Calculated properties

LDA run on ordered Zr₀.₅Ti₀.₅SeTe in P2/m (remark: doubtful: it includes the strain energy of another functional's geometry) finished: ΔE_f = -0.99 eV per atom
rMS-RPBEl run on AuSn₄Sb₃ in Pmn2₁ (remark: doubtful: it includes the strain energy of another functional's geometry) finished: ΔE_f = 0.01 eV per atom
r2SCAN run on Cd₆SSe₅ in Cmmm finished: ΔE_f = -0.67 eV per atom
PBEsol run on SrLaTeSe in R3m finished: ΔE_f = -1.81 eV per atom
PET-OMat-S (machine-learned potential) run on ordered RbK₀.₅Na₀.₅CuAs in Pm finished: ΔE_f = -0.31 eV per atom
PBEsol run on In₅AlAs₃PSb₂ in Pm finished: ΔE_f = -0.16 eV per atom
PET-OMat-S+D3(BJ) (machine-learned potential) run on Mo2S3Te in P2/m, sheet, 1 layer finished: ΔE_f = -0.72 eV per atom
HSE06 run on Ca₃YHf₂As₆ in C2/m (remark: doubtful: it includes the strain energy of another functional's geometry) finished: ΔE_f = -1.33 eV per atom
PBEsol run on CsKHgTe in P4₂22 finished: ΔE_f = -0.73 eV per atom
SevenNet-l3i5 (machine-learned potential) run on AgGaSe2O8 in C2/m finished: ΔE_f = -0.78 eV per atom
LDA run on BaW2O6 in C2/m (remark: doubtful: it includes the strain energy of another functional's geometry) finished: ΔE_f = -2.66 eV per atom
r2SCAN+D3(BJ)-ATM run on D019 WIr₃ finished: ΔE_f = -0.36 eV per atom